1. orthorhombic Ti3Fe3Ir3InGa2 [Imm2, no. 44]: r2SCAN+rVV10 alloy formation enthalpy from the F-43m parent compounds TiFeIrGa and TiFeIrIn 10.34 meV atom⁻¹